Computed values

Sc2 Se1 Si1 (space group Cmcm) / DFT (r2SCAN) / calculated density: 4.26 g/cm³ / energy above the lowest-energy combination of other phases: 5 meV per atom / electronic density of states at the Fermi level N(E_F): 0.44 per eV per atom
Th3IrTe2 (space group C2/m) / r2SCAN+rVV10 / enthalpy of formation: -1.29 eV/atom